Relaxed structures from a DFT study of Ti(CH2)Cl3 adsorbed on Si/Ti-terminated C54-TiSi2(131) (axes a < b < c)

They can include metastable forms and reference structures, such as a clean host or a free molecule. Learned potentials proposed many of the starting structures, and made any amorphous part.

A slab (CCl3H2Si48Ti25), relaxed in rev-vdW-DF2 with the first 36 atoms held:
79
Lattice="11.2998 0 0 -0.3276 9.7828 0 0 0 25" pbc="T T F"
Ti 2.534 0.134 6.02
Si -0.004 1.211 6
Si 8.731 2.317 6.04
Ti 6.192 3.394 6.02
Si 3.653 4.472 6
Si 1.088 5.578 6.04
Ti 9.849 6.655 6.02
Si 7.311 7.733 6
Si 4.746 8.839 6.04
Si 6.667 0.95 6.575
Si 4.103 2.057 6.615
Ti 1.564 3.134 6.596
Si 10.325 4.211 6.575
Si 7.76 5.317 6.615
Ti 5.221 6.395 6.596
Si 2.682 7.472 6.575
Si 0.117 8.578 6.615
Ti 8.879 9.656 6.596
Si 4.083 0.167 8.302
Si 1.518 1.274 8.342
Ti 10.279 2.351 8.322
Si 7.74 3.428 8.302
Si 5.175 4.535 8.342
Ti 2.636 5.612 8.322
Si 0.098 6.689 8.302
Si 8.832 7.796 8.342
Ti 6.294 8.873 8.322
Si 8.189 1.013 8.918
Ti 5.651 2.09 8.898
Si 3.112 3.168 8.878
Si 0.547 4.274 8.918
Ti 9.308 5.351 8.898
Si 6.769 6.428 8.878
Si 4.204 7.535 8.918
Ti 1.666 8.612 8.898
Si 10.427 9.69 8.878
Si 0.532 2.386 10.634
Si 4.173 5.654 10.621
Si 7.826 8.93 10.619
Si 5.588 0.257 10.693
Ti 3.066 1.334 10.667
Si 9.277 3.501 10.671
Ti 6.71 4.599 10.678
Si 1.61 6.771 10.681
Ti 10.369 7.839 10.655
Si 7.187 2.14 11.179
Ti 2.101 4.3 11.193
Si 10.873 5.396 11.212
Si 8.264 6.564 11.246
Ti 5.737 7.573 11.163
Si 3.239 8.666 11.165
Si 0.66 9.749 11.219
Ti 9.748 1.021 11.275
Si 4.614 3.275 11.303
Si 8.269 4.647 12.791
Ti 7.127 0.266 12.944
Si 4.663 1.301 12.889
Si 5.584 5.77 12.947
Ti 3.139 6.812 12.869
Si 0.673 7.787 12.946
Si 9.264 8.878 12.938
Si 2.05 2.471 12.966
Ti 10.817 3.528 12.998
Si 8.673 2.2 13.238
Si 0.126 0.876 13.332
Ti 2.239 9.761 13.442
Si 3.595 4.368 13.501
Si 1.128 5.395 13.472
Si 7.164 7.569 13.49
Si 4.757 8.623 13.51
Ti 6.196 3.319 13.565
Ti 9.836 6.467 13.6
C 7.856 1.677 14.807
H 6.766 1.632 15.039
Ti 8.669 3.888 15.109
Cl 10.837 3.073 15.547
H 8.385 1.086 15.571
Cl 6.422 4.261 15.847
Cl 9.445 6.104 15.924

A slab (CCl3H2Si48Ti25), relaxed in rev-vdW-DF2 with the first 36 atoms held:
79
Lattice="11.2998 0 0 -0.3276 9.7828 0 0 0 25" pbc="T T F"
Ti 2.534 0.134 6.02
Si -0.004 1.211 6
Si 8.731 2.317 6.04
Ti 6.192 3.394 6.02
Si 3.653 4.472 6
Si 1.088 5.578 6.04
Ti 9.849 6.655 6.02
Si 7.311 7.733 6
Si 4.746 8.839 6.04
Si 6.667 0.95 6.575
Si 4.103 2.057 6.615
Ti 1.564 3.134 6.596
Si 10.325 4.211 6.575
Si 7.76 5.317 6.615
Ti 5.221 6.395 6.596
Si 2.682 7.472 6.575
Si 0.117 8.578 6.615
Ti 8.879 9.656 6.596
Si 4.083 0.167 8.302
Si 1.518 1.274 8.342
Ti 10.279 2.351 8.322
Si 7.74 3.428 8.302
Si 5.175 4.535 8.342
Ti 2.636 5.612 8.322
Si 0.098 6.689 8.302
Si 8.832 7.796 8.342
Ti 6.294 8.873 8.322
Si 8.189 1.013 8.918
Ti 5.651 2.09 8.898
Si 3.112 3.168 8.878
Si 0.547 4.274 8.918
Ti 9.308 5.351 8.898
Si 6.769 6.428 8.878
Si 4.204 7.535 8.918
Ti 1.666 8.612 8.898
Si 10.427 9.69 8.878
Si 0.515 2.393 10.621
Si 4.169 5.669 10.618
Si 7.847 8.908 10.634
Si 5.619 0.24 10.671
Ti 3.052 1.338 10.678
Si 9.253 3.51 10.681
Ti 6.712 4.578 10.655
Si 1.603 6.779 10.693
Ti 10.381 7.855 10.667
Ti 9.743 1.039 11.194
Si 7.216 2.135 11.212
Si 4.607 3.302 11.246
Ti 2.08 4.312 11.163
Si 10.882 5.405 11.165
Si 8.303 6.487 11.218
Si 3.202 8.661 11.178
Si 0.956 0.014 11.303
Ti 5.763 7.543 11.275
Si 4.612 1.386 12.792
Si 1.927 2.509 12.947
Ti 10.781 3.551 12.869
Si 8.316 4.526 12.946
Si 5.607 5.617 12.938
Ti 3.142 6.787 12.945
Si 0.678 7.822 12.889
Ti 7.16 0.266 12.997
Si 9.366 8.992 12.966
Si 4.688 8.723 13.236
Si 7.441 7.397 13.331
Ti 9.883 6.5 13.442
Si 11.237 1.106 13.501
Si 8.77 2.134 13.472
Si 3.507 4.308 13.491
Si 1.1 5.362 13.511
Ti 2.539 0.057 13.566
Ti 6.179 3.205 13.599
C 3.872 8.197 14.804
H 2.781 8.157 15.036
Ti 5.014 0.624 15.11
Cl 6.853 9.587 15.543
H 4.399 7.604 15.565
Cl 2.767 0.996 15.849
Cl 5.793 2.839 15.925

A slab (CCl3H2Si48Ti25), relaxed in rev-vdW-DF2 with the first 36 atoms held:
79
Lattice="11.2998 0 0 -0.3276 9.7828 0 0 0 25" pbc="T T F"
Ti 2.534 0.134 6.02
Si -0.004 1.211 6
Si 8.731 2.317 6.04
Ti 6.192 3.394 6.02
Si 3.653 4.472 6
Si 1.088 5.578 6.04
Ti 9.849 6.655 6.02
Si 7.311 7.733 6
Si 4.746 8.839 6.04
Si 6.667 0.95 6.575
Si 4.103 2.057 6.615
Ti 1.564 3.134 6.596
Si 10.325 4.211 6.575
Si 7.76 5.317 6.615
Ti 5.221 6.395 6.596
Si 2.682 7.472 6.575
Si 0.117 8.578 6.615
Ti 8.879 9.656 6.596
Si 4.083 0.167 8.302
Si 1.518 1.274 8.342
Ti 10.279 2.351 8.322
Si 7.74 3.428 8.302
Si 5.175 4.535 8.342
Ti 2.636 5.612 8.322
Si 0.098 6.689 8.302
Si 8.832 7.796 8.342
Ti 6.294 8.873 8.322
Si 8.189 1.013 8.918
Ti 5.651 2.09 8.898
Si 3.112 3.168 8.878
Si 0.547 4.274 8.918
Ti 9.308 5.351 8.898
Si 6.769 6.428 8.878
Si 4.204 7.535 8.918
Ti 1.666 8.612 8.898
Si 10.427 9.69 8.878
Si 0.527 2.371 10.61
Si 4.173 5.639 10.614
Si 7.834 8.923 10.624
Si 5.594 0.268 10.688
Ti 3.062 1.323 10.657
Si 9.261 3.49 10.652
Ti 6.706 4.594 10.661
Si 1.61 6.787 10.687
Ti 10.365 7.85 10.678
Si 7.219 2.16 11.205
Ti 2.078 4.298 11.234
Si 10.862 5.406 11.204
Ti 5.731 7.58 11.156
Si 3.242 8.669 11.169
Ti 9.727 1.035 11.267
Si 4.609 3.264 11.33
Si 8.26 6.546 11.261
Si 0.636 9.776 11.271
Si 8.286 4.571 12.763
Ti 7.143 0.272 12.879
Si 4.695 1.286 12.937
Si 2.061 2.406 12.917
Ti 10.802 3.506 12.913
Si 5.63 5.764 12.944
Ti 3.168 6.817 12.868
Si 0.659 7.789 12.988
Si 9.29 8.935 13.008
Si 1.16 5.433 13.437
Si 7.171 7.594 13.444
Si 0.05 0.991 13.454
Si 8.748 2.108 13.506
Si 3.639 4.344 13.505
Si 4.776 8.633 13.52
Ti 2.237 9.754 13.454
Ti 6.225 3.308 13.581
Ti 9.82 6.441 13.576
C -0.066 4.691 14.7
H 0.167 3.591 14.866
Ti 8.889 4.009 15.221
H 0.087 5.137 15.69
Cl 8.951 6.367 15.842
Cl 6.549 3.917 15.859
Cl 9.661 2.746 16.913

A slab (CCl3H2Si48Ti25), relaxed in rev-vdW-DF2 with the first 36 atoms held:
79
Lattice="11.2998 0 0 -0.3276 9.7828 0 0 0 25" pbc="T T F"
Ti 2.534 0.134 6.02
Si -0.004 1.211 6
Si 8.731 2.317 6.04
Ti 6.192 3.394 6.02
Si 3.653 4.472 6
Si 1.088 5.578 6.04
Ti 9.849 6.655 6.02
Si 7.311 7.733 6
Si 4.746 8.839 6.04
Si 6.667 0.95 6.575
Si 4.103 2.057 6.615
Ti 1.564 3.134 6.596
Si 10.325 4.211 6.575
Si 7.76 5.317 6.615
Ti 5.221 6.395 6.596
Si 2.682 7.472 6.575
Si 0.117 8.578 6.615
Ti 8.879 9.656 6.596
Si 4.083 0.167 8.302
Si 1.518 1.274 8.342
Ti 10.279 2.351 8.322
Si 7.74 3.428 8.302
Si 5.175 4.535 8.342
Ti 2.636 5.612 8.322
Si 0.098 6.689 8.302
Si 8.832 7.796 8.342
Ti 6.294 8.873 8.322
Si 8.189 1.013 8.918
Ti 5.651 2.09 8.898
Si 3.112 3.168 8.878
Si 0.547 4.274 8.918
Ti 9.308 5.351 8.898
Si 6.769 6.428 8.878
Si 4.204 7.535 8.918
Ti 1.666 8.612 8.898
Si 10.427 9.69 8.878
Si 0.515 2.37 10.618
Si 4.183 5.644 10.613
Si 7.826 8.934 10.628
Si 5.587 0.257 10.678
Ti 3.057 1.323 10.65
Si 9.238 3.521 10.673
Ti 6.705 4.59 10.684
Si 1.63 6.761 10.66
Ti 10.356 7.864 10.716
Si 7.196 2.143 11.155
Ti 2.105 4.287 11.178
Si 10.883 5.407 11.172
Ti 5.743 7.568 11.188
Si 3.242 8.664 11.197
Ti 9.722 1.064 11.292
Si 4.599 3.258 11.276
Si 8.253 6.537 11.264
Si 0.672 9.752 11.26
Ti 7.128 0.292 12.891
Si 4.668 1.269 12.882
Si 2.037 2.443 12.942
Ti 10.79 3.521 12.886
Si 8.316 4.579 12.887
Ti 3.155 6.78 12.864
Si 0.694 7.806 12.922
Si 5.633 5.745 12.979
Si 9.317 9.014 13.094
Ti 6.178 3.27 13.423
Si 1.157 5.318 13.449
Si 7.229 7.593 13.446
Si 3.622 4.319 13.49
Ti 9.875 6.556 13.503
Si 4.77 8.605 13.516
Si 0 1.036 13.594
Si 8.622 2.22 13.591
Ti 2.201 9.752 13.577
C 10.25 2.344 14.68
H 10.71 3.361 14.893
Ti -0.25 8.768 15.282
H 10.087 1.956 15.692
Cl 10.24 6.593 15.847
Cl 1.936 9.404 15.948
Cl 9.769 9.691 16.888

A slab (CCl3H2Si48Ti25), relaxed in rev-vdW-DF2 with the first 36 atoms held:
79
Lattice="11.2998 0 0 -0.3276 9.7828 0 0 0 25" pbc="T T F"
Ti 2.534 0.134 6.02
Si -0.004 1.211 6
Si 8.731 2.317 6.04
Ti 6.192 3.394 6.02
Si 3.653 4.472 6
Si 1.088 5.578 6.04
Ti 9.849 6.655 6.02
Si 7.311 7.733 6
Si 4.746 8.839 6.04
Si 6.667 0.95 6.575
Si 4.103 2.057 6.615
Ti 1.564 3.134 6.596
Si 10.325 4.211 6.575
Si 7.76 5.317 6.615
Ti 5.221 6.395 6.596
Si 2.682 7.472 6.575
Si 0.117 8.578 6.615
Ti 8.879 9.656 6.596
Si 4.083 0.167 8.302
Si 1.518 1.274 8.342
Ti 10.279 2.351 8.322
Si 7.74 3.428 8.302
Si 5.175 4.535 8.342
Ti 2.636 5.612 8.322
Si 0.098 6.689 8.302
Si 8.832 7.796 8.342
Ti 6.294 8.873 8.322
Si 8.189 1.013 8.918
Ti 5.651 2.09 8.898
Si 3.112 3.168 8.878
Si 0.547 4.274 8.918
Ti 9.308 5.351 8.898
Si 6.769 6.428 8.878
Si 4.204 7.535 8.918
Ti 1.666 8.612 8.898
Si 10.427 9.69 8.878
Si 0.516 2.373 10.624
Si 4.167 5.655 10.643
Si 7.846 8.93 10.612
Si 5.589 0.251 10.679
Ti 3.054 1.313 10.673
Si 9.226 3.538 10.695
Ti 6.694 4.611 10.69
Si 1.644 6.75 10.662
Ti 10.37 7.843 10.653
Ti 5.771 7.565 11.144
Si 7.195 2.159 11.157
Ti 2.084 4.28 11.19
Si 10.881 5.402 11.192
Si 3.259 8.63 11.212
Si 0.669 9.74 11.213
Ti 9.727 1.069 11.296
Si 4.583 3.272 11.283
Si 8.279 6.532 11.257
Si 0.625 7.841 12.822
Ti 7.128 0.275 12.868
Si 4.663 1.286 12.857
Ti 10.754 3.532 12.878
Si 9.362 8.953 12.92
Si 1.952 2.448 12.99
Si 8.297 4.638 12.985
Si 5.6 5.792 12.979
Ti 3.109 6.818 13.006
Si 8.533 2.244 13.403
Ti 6.14 3.308 13.443
Si 1.065 5.334 13.441
Si 3.587 4.276 13.473
Si 7.257 7.577 13.454
Si 4.882 8.551 13.465
Si 11.248 1.091 13.575
Ti 9.873 6.584 13.564
Ti 2.259 9.692 13.62
Ti 0.073 8.953 15.214
Cl 2.279 7.645 15.335
C 10.664 0.976 15.422
H 9.573 0.807 15.479
Cl 2.244 0.784 15.884
Cl 10.047 7.091 15.934
H 10.993 1.78 16.09
